Calculated properties

1. gallium(III) arsenide, +2.4% [110] uniaxial strain: GW (G0W0@PBE) calculated band gap E_g 1.09 eV; vs observed: unstrained GaAs (F-43m): band gap = 1.4 eV (300 K)